K2Li2SnTe4, (110)-oriented slab, thickness ≈ 9 Å, indices referred to the ordered cell, Se substituted for the outermost Te by DFT-PBEsol → nearest-neighbor distance averaged over all atoms 2.819 angstrom, z_max − z_min of the atomic positions 7.239 angstrom, minimum distance d_min from a substitution site to any atom in the rest of the slab 2.515 angstrom
V3Mo2 (space group R-3m), (11-20) facet, d_slab = 4.2 Å by DFT (r2SCAN) → nearest-neighbor distance averaged over all atoms 2.417 angstrom, film thickness (nucleus to nucleus) 2.005 angstrom, shortest interatomic distance d_min 2.410 angstrom
Ta5Pt (space group C2/m), (110) facet, d_slab = 12.7 Å by DFT (r2SCAN) → nearest-neighbor distance averaged over all atoms 2.715 angstrom, film thickness (nucleus to nucleus) 11.25 angstrom, shortest interatomic distance d_min 2.603 angstrom
YbHg2 (space group P6/mmm), (10-11) facet, d_slab = 10.6 Å by DFT (r2SCAN) → nearest-neighbor distance averaged over all atoms 2.977 angstrom, film thickness (nucleus to nucleus) 8.885 angstrom, shortest interatomic distance d_min 2.834 angstrom
CoAgAl2 (space group Fm-3m), (110) surface, 6.4 Å film by DFT (r2SCAN) → nearest-neighbor distance averaged over all atoms 2.550 angstrom, film thickness (nucleus to nucleus) 4.548 angstrom, shortest interatomic distance d_min 2.469 angstrom
WRh4Pt4 (space group I4/mmm), (100) surface, 8.2 Å film by DFT (r2SCAN) → nearest-neighbor distance averaged over all atoms 2.655 angstrom, film thickness (nucleus to nucleus) 6.769 angstrom, shortest interatomic distance d_min 2.611 angstrom
Ga2AlB2P5 (space group Cm), (010) surface, 7.1 Å film by hybrid DFT (HSE06) → nearest-neighbor distance averaged over all atoms 2.064 angstrom, film thickness (nucleus to nucleus) 6.016 angstrom, shortest interatomic distance d_min 1.918 angstrom
Ta2Nb3Ru (space group Cmmm), (010) facet, d_slab = 13.6 Å by DFT (r2SCAN) → nearest-neighbor distance averaged over all atoms 2.742 angstrom, film thickness (nucleus to nucleus) 11.46 angstrom, shortest interatomic distance d_min 2.631 angstrom
HfSnO4, (001)-oriented slab, thickness ≈ 10 Å, indices referred to the ordered cell, Se substituted for the outermost O by DFT-PBEsol → nearest-neighbor distance averaged over all atoms 2.136 angstrom, z_max − z_min of the atomic positions 11.05 angstrom, minimum distance d_min from a substitution site to any atom in the rest of the slab 2.610 angstrom
SnGeSTe (space group Pm), atomically thin sheet, 1-layer slab by r2SCAN+rVV10 → nearest-neighbor distance averaged over all atoms 2.628 angstrom, z_max − z_min of the atomic positions 8.562 angstrom, length of lattice vector a 4.011 angstrom, unit-cell parameter b 4.757 angstrom
MgLaNi2Si2 (space group P-3m1), (11-20) surface, 4.1 Å film by DFT (r2SCAN) → nearest-neighbor distance averaged over all atoms 2.431 angstrom, film thickness (nucleus to nucleus) 2.823 angstrom, shortest interatomic distance d_min 2.254 angstrom
TaIrCo (space group P63/mmc), (10-10) facet, d_slab = 14.6 Å by DFT (r2SCAN) → nearest-neighbor distance averaged over all atoms 2.450 angstrom, film thickness (nucleus to nucleus) 13.10 angstrom, shortest interatomic distance d_min 2.252 angstrom
D024 ZrPt3 (space group P63/mmc), (0001) facet, d_slab = 20.8 Å by DFT (r2SCAN) → nearest-neighbor distance averaged over all atoms 2.800 angstrom, film thickness (nucleus to nucleus) 18.52 angstrom, shortest interatomic distance d_min 2.763 angstrom
D024 ZrPd3 (space group P63/mmc), (10-11) facet, d_slab = 9.7 Å by DFT (r2SCAN) → nearest-neighbor distance averaged over all atoms 2.738 angstrom, film thickness (nucleus to nucleus) 8.508 angstrom, shortest interatomic distance d_min 2.690 angstrom
Pb5STe4 (space group C2/m), (110) surface, 8.5 Å film by hybrid DFT (HSE06) → nearest-neighbor distance averaged over all atoms 2.912 angstrom, film thickness (nucleus to nucleus) 7.816 angstrom, shortest interatomic distance d_min 2.668 angstrom
SrAu6Ge (space group R-3m), (11-20) surface, 6.9 Å film by DFT (r2SCAN) → nearest-neighbor distance averaged over all atoms 2.657 angstrom, film thickness (nucleus to nucleus) 5.687 angstrom, shortest interatomic distance d_min 2.538 angstrom